First-principles data

SiH(CH3)3(ads) → Si(CH3)3(ads) + H(ads) on Mo(110) at an I precoverage of 5.3 nm⁻², 1.12 nm² cell / optB88-vdW//rev-vdW-DF2 (remark: the same calculation in rev-vdW-DF2 missed its lab check on clean surfaces' barriers; any barrier to entering the layer is left out) / E_TS relative to the gas-phase reactant 0.31 eV